crystal  space group  method  E<sub>form</sub> [eV/atom]
MnCo<sub>2</sub>Pb<sub>3</sub>  Cmmm, no. 65  DFT-HSE06  0.04